According to r²SCAN, MgMnO2 (C2/m, No. 12) has a largest spin moment on one atom of 4.365 μB.
At the HISS+SOC level, the (110) surface plane of CaIr2Sn2 (P4/nmm, No. 129) (4.4 Å slab) (remark: doubtful) shows a work function of 3.91 eV.
According to r²SCAN+D3(BJ), Sb_Se (site 5 of 6) in TaW3S2Se6 (Pm, No. 6) (1/12 substitution) has a lattice constant a of 5.753 Å, a lattice constant b of 3.322 Å, a lattice constant c of 12.80 Å, a mean distance from the doped site to its 3 nearest neighbours of 2.747 Å and a change in volume per atom of 1.163 %.
At the GGA-PBEsol level, neutral Si_i in Ge2Si3 (Imma, No. 74) (50-atom supercell, Ge-rich conditions) (remark: doubtful) shows a defect formation energy of 3.30 eV.
According to r²SCAN+D3(BJ), Hf4ZrS5Se5 (P3m1, No. 156) has a lattice constant a of 3.697 Å and a lattice constant c of 30.21 Å.
At the rev-vdW-DF2 level, a sheet of LiC12 (P6/mmm) (1 layer) shows a work function of 3.52 eV.
According to HSE, As_Ge in TaGe (P2_13, No. 198) (1/16 substitution) has a substitution energy of -0.49 eV.
At the HSE level, neutral In_Cu in CuInCl4 (I-4, No. 82) (pure-element reservoirs, 30-atom supercell) (remark: doubtful: it includes the strain energy of another functional's geometry) shows a defect formation energy of 0.41 eV.
At the DFT-LDA level, Ni2Al2Se5 (P-3m1) (remark: not the ground state; doubtful) shows a density of states within about 0.2 eV of the Fermi level of 0.396 states/eV per atom.
At the r²SCAN level, Ti2NbPd (P4/mmm, No. 123) shows a lattice constant a of 3.188 Å and a lattice constant c of 6.451 Å.
According to r²SCAN, the (001) surface plane of B20 NiSi (11.2 Å slab) has a density of states within about 0.2 eV of the Fermi level of 0.317 states/eV per atom.
According to r²SCAN+D3(BJ)-ATM, P substituting for O (site 2 of 3) in Ba2Sc2O5 (Pbam) (1 in 20) has a substitution energy of 6.61 eV.
According to MACE-MPA-0 (machine-learned potential), Ag3AuIn4Sn4 (P-43m, No. 215) has a volume of 25.7 Å³/atom.
At the HSE level, InGaAl2N4 (P-42c, No. 112) shows a theoretical widest gap near the Fermi level of 3.346 eV and a theoretical gap between filled and empty levels of 3.346 eV.
At the MS-PBEl level, neutral Al_In in In4Ga3AlSe8 (P-42m, No. 111) (pure-element reservoirs, 32-atom supercell) (remark: doubtful: it includes the strain energy of another functional's geometry) shows a defect formation energy of 0.48 eV.
At the HSE level, Ga_Zn in Ag2ZnCl4 (I-4, No. 82) (1/5 substitution) (remark: doubtful: it includes the strain energy of another functional's geometry) shows a substitution energy of 1.75 eV.
According to HSE, a neutral Cl vacancy in Rb2PdF2Cl2 (Pmm2) (28-atom cell, from the pure elements) (remark: doubtful: it includes the strain energy of another functional's geometry) has a defect formation energy of 2.16 eV.
At the r²SCAN level, the (110) surface plane of CaMgLa2 (P4/mmm, No. 123) (11.3 Å slab) shows a work function of 2.92 eV.
At the AM05 level, neutral In_Zn in Ca3Au4Zn2In2 (P-3m1, No. 164) (simulation box of 33 atoms) shows a density of states within about 0.4 eV of the Fermi level of 0.475 states/eV per atom.
At the TM level, neutral Y_i in MgY2S3 (P-3m1, No. 164) (pure-element reservoirs, 24-atom supercell) (remark: doubtful: it includes the strain energy of another functional's geometry) shows a defect formation energy of 4.28 eV.
According to HSE12s, a slab cut parallel to the (11-20) plane of Sc4PdZnGa2 (approximately 9 Å thick, {110} in cubic notation, with aluminum replacing the outermost gallium) has a work function of 3.74 eV.
According to r²SCAN, Fe_Mn in ZrTi3Mn2 (P4/mmm, No. 123) (1/8 substitution) has a lattice constant a of 3.005 Å, a lattice constant c of 10.24 Å, a mean distance from the doped site to its 8 nearest neighbours of 2.564 Å and a change in volume per atom of -0.310 %.
At the vdW-DF level, an atomically thin sheet of LaAuSTe (R-3m, No. 166) (2-layer stack) shows a work function of 4.99 eV.
At the r²SCAN level, the (110) surface of Zr2Ni2GeSb (I-42d) (8.4 Å film) shows a density of states within about 0.2 eV of the Fermi level of 0.594 states/eV per atom.
At the r²SCAN+SOC level, Ti6Ru5Ir (Immm, No. 71) (remark: doubtful: it includes the strain energy of another functional's geometry) shows an energy of formation of -0.87 eV/atom.
According to HSE, CdSnS2 (P4/mmm, No. 123) has a density of states within about 0.4 eV of the Fermi level of 0.112 states/eV per atom.
At the rSCAN level, the (10-10) surface plane of Ca2CdO3 (P-3m1, No. 164) (11.7 Å slab) shows an electron affinity of 2.41 eV.
At the r²SCAN+rVV10 level, the (101) surface plane of V3Cr2Ru (P4/mmm, No. 123) (8.3 Å slab) shows a surface energy of 3.75 J/m2.
According to r²SCAN, neutral V_P (site 2 of 3) in La6P5S (C2/m, No. 12) (simulation box of 36 atoms) has a density of states within about 0.4 eV of the Fermi level of 0.328 states/eV per atom.
According to GGA-PBEsol, the (100) surface plane of CaMgIn (Pnma, No. 62) (7.7 Å slab) has a surface energy of 0.82 J/m2.
At the r²SCAN level, Li_Cu in Sr2Cu2Zn (C2/m, No. 12) (1/14 substitution) shows a substitution energy of 0.22 eV.
According to GGA-PBEsol, the (101) surface of Mg2Pt (I4/mcm) (6.3 Å film) has a work function of 3.93 eV.